DFT results

When an O atom (neighbours In at 2.05 Å (which has 4 O), In at 2.10 Å (5 O), In at 2.14 Å (3 O); 2.82 Å from the defect) at an O vacancy holding one H (charge 0; as H on metal; the missing O was bonded to 2 In and 1 Ga; nearest metals Ga at 1.8 Å, In at 2.3 Å, Zn at 2.9 Å, In at 3.0 Å and Ga at 3.1 Å) in a-InGaZnO$_4$ (low density, 4.75 g/cc) is calculated with r2SCAN (remark: not checked against measurements; a learned potential made the glass; this form is never the stable one in HSE06), the isotropic ¹⁷O hyperfine coupling is -110 MHz, the principal ¹⁷O hyperfine value (smallest in size) is -96.0 MHz, the principal ¹⁷O hyperfine value (middle in size) is -97.0 MHz and the principal ¹⁷O hyperfine value (largest in size) is -137 MHz.